W6RhPt (P4/mmm) | r2SCAN | a-axis lattice constant 3.960 Å | cell length c 7.929 Å | ρ_calc 18.71 g/cm3 | average nearest-neighbor distance 2.795 Å | shortest center-to-vertex distance in the W coordination polyhedron 2.793 Å | maximum distance from W to its first-shell neighbors 2.811 Å
hexagonal BN, -2% strain applied along the [11-20] axis | rev-vdW-DF2 | a-axis lattice constant 2.506 Å | cell length c 6.540 Å | ρ_calc 2.346 g/cm3 | average nearest-neighbor distance 1.433 Å | shortest center-to-vertex distance in the B coordination polyhedron 1.433 Å | maximum distance from B to its first-shell neighbors 1.448 Å; vs measured: unstrained BN (hexagonal, P63/mmc): density = 2.25 g/cm³ (theoretical); unstrained BN (hexagonal, graphite-like, P63/mmc): a = 2.504, c = 6.674 Å
Ba3Bi2O6 (I4/mmm), using the Ba3In2O6 cell parameters | MACE-MPA-0 (machine-learned potential) | elastic stiffness constant C44 29.97 GPa | Poisson's ratio (Hill) 0.305 | longitudinal acoustic velocity (polycrystalline average) 4.607 km s⁻¹ | speed of sound (shear waves, polycrystal) 2.438 km s⁻¹ | Debye temperature derived from elastic moduli 309.0 K
Sn3Si7 (R3m), (0001)-plane biaxial strain: -2% | PBEsol | a-axis lattice constant 3.995 Å | cell length c 50.53 Å | ρ_calc 3.942 g/cm3 | average nearest-neighbor distance 2.400 Å | shortest center-to-vertex distance in the Si coordination polyhedron 2.322 Å | maximum distance from Si to its first-shell neighbors 2.592 Å
LaCr4C4 (P4_2/n) | PBE | volume per atom 10.8 Å³/atom
ZrTa5CN5 (P3m1) | PBEsol | volume per atom 10.8 Å³/atom
Fe2GeS4 (Fd-3m), (001)-plane biaxial strain: +0.8% | PET-OMat-S (machine-learned potential) | strain energy Es 1.247 meV per atom | mean in-plane stress (negative in compression) 1.538 GPa
Ag2GaAlO4 (C2/m), at p = 20 GPa | PBEsol | volume per atom 9.8 Å³/atom
InVCSn (P3m1) | PBE | magnetic moment 0.17 μB/atom
TaNbRu2 (P4/mmm), (001)-plane biaxial strain: -2.4% | PBE | out-of-plane strain normal to (001) 2.952 %
Pb2SnHfO6 (R3m) | SevenNet-0 (machine-learned potential) | volume per atom 14.4 Å³/atom
hexagonal close-packed Al | PBE | N(EF) 0.423 states/eV per atom | ΔE vs. FCC 33.29 meV per atom
Al2Mn (Fm-3m) | r2SCAN | Debye temperature derived from elastic moduli 357.9 K
Mo4SSe7 (Cm) | LDA | theoretical band gap 0.65 eV
Zn5Se4Te (I-4m2), +2% biaxial (100) strain at constant perpendicular cell length | PBE+D3(BJ) | strain energy Es 8.080 meV per atom | mean in-plane stress (negative in compression) 2.569 GPa
V2WMoS8 (Pmm2), (010)-plane biaxial strain: -0.75% | LDA (remark: doubtful) | D(E) averaged from about 0.4 eV below to about 0.4 eV above EF 0.450 states/eV per atom
ScGa2AlO6 (Cm) | PBE | mean bond length between the Sc site and its 6 nearest neighbours 2.109 Å
Cd2AsCl (R-3m) | MACE-MPA-0 (machine-learned potential) | volume per atom 25.0 Å³/atom
β-NaFeO2-type ZnGeN2 | PBEsol | maximum distance from Ge to its first-shell neighbors 1.879 Å
Ga4AlBN6 (P3m1) | r2SCAN | a-axis lattice constant 3.082 Å | cell length c 15.08 Å | ρ_calc 5.362 g/cm3 | average nearest-neighbor distance 1.832 Å
4H-SiC (P6_3mc), (0001)-plane biaxial strain: -1.5% | PBE | softest optical mode frequency at q = 0 (negative if unstable) 190.5 cm-1 | average high-frequency dielectric constant 7.071; vs measured: unstrained SiC (4H, P63mc): electronic permittivity = 6.78 (along c)
HfTeF2 (P4/mmm), +2% biaxial strain in the (001) plane | PBEsol | theoretical band gap 0.18 eV
NaCdSb (Pnma) | MACE-MPA-0 (machine-learned potential) | volume per atom 27.5 Å³/atom
CdZnNb2S7 (C2), +1.5% biaxial strain in the (001) plane, other dimensions held | PBE0@PBE | theoretical Eg (direct) 2.350 eV